Simulation summary

| Crystal | Case | Method | Remark | Log10 of the zero-point-corrected forward rate per second (at 125 °C) | Log10 of the zero-point-corrected forward rate per second (at 400 °C) | Log10 of the zero-point-corrected reverse rate per second (at 125 °C) | Log10 of the zero-point-corrected reverse rate per second (at 400 °C) |
|---|---|---|---|---|---|---|---|
| Ge dangling bond (back-bonds to two Ge and one Si) near the interface of SiO2 on strain-relaxed Si0.25Ge0.75(001) | 0.5 Å into the Si0.25Ge0.75 from interface 2, total charge 0, reaction: Ge• + HF → Ge-F + H | LC-ωPBE + transition-state theory with a kT/h prefactor | one path at one site in one model; a route with other bond changes is lower; not checked against measurements | -10.8 | -0.9 | 2.5 | 7.0 |